Computed values

crystal; space group; method; bulk elastic modulus [GPa]; experiment
calcium cadmium oxide (Ca3CdO4); P2/c, #13; r²SCAN; 123; -
Zr4O4Se3S; R3, #146; r²SCAN; 135; -
La4V3SiO16; P-4m2, #115; r2SCAN+U; 116; -
scandium tungsten oxide (Sc2WO6); P-31m, #162; r²SCAN; 221; -
indium thorium selenide (In2ThSe3); C2/m, #12; r2SCAN+rVV10; 34; -
CsSe4S5; P-1, #2; r2SCAN+rVV10; 10; -
Sr4AgO6; P-1; r²SCAN; 83; -
CsAgTeS3; P21/c; r2SCAN+rVV10; 20; -
Zr12Co15Al32 intermetallic; R-3m, #166; r²SCAN; 138; -
rubidium copper selenide (RbCuSe); Pnma, #62; GGA-PBEsol; 25; -
Y6NiGa3Ge2; P21/m; r²SCAN; 77; -
GdY16ScGa6O36; Cm; r²SCAN; 150; -
barium magnesium carbide (BaMgC); P4/nmm, #129; r²SCAN; 23; -
manganese aluminum boride (MnAl2B); Pmmm, #47; r²SCAN; 94; -
W2Tc3 intermetallic; P42/mnm, #136; r²SCAN; 319; -
NaCa3AlAs2Se2; P2/m, #10; r2SCAN+rVV10; 50; -
cesium copper zirconium selenide (CsCuZrSe3); Cmcm, #63; r²SCAN; 37; -
lanthanum bismuth oxide (LaBiO4); P2/c, #13; r²SCAN; 117; -
Ni3Ga2Ge; P212121; r²SCAN; 162; -
Co3Ir intermetallic; C2/m, #12; r²SCAN; 221; -
BaSrTeSe; R3m; r2SCAN+rVV10; 38; -
MgAs2O6; P42/mnm; r²SCAN; 208; -
Zn2TeSe; R3m, #160; r²SCAN; 56; -
lead tin telluride (PbSn7Te8); Fm-3m, #225; r2SCAN+rVV10; 46; -
CdSnBi2 intermetallic; I-42d, #122; r2SCAN+rVV10; 36; -
HfPo2; P-3m1, #164; r2SCAN+D4; 23; -
LuWO4Cl; P4/nmm, #129; r²SCAN; 54; -
zirconium cobalt silicide (Zr3CoSi3); C2/m, #12; r²SCAN; 156; -
Sm3Sc2Pt3; P63/mcm; r²SCAN; 81; -
15R-carborundum; -; r²SCAN; 228; bulk modulus = 224 GPa (15R, XRD)
Pd8AuAl; P4/m; r²SCAN; 178; -
CsThHf4Zr4N10; P-3m1; r²SCAN; 195; -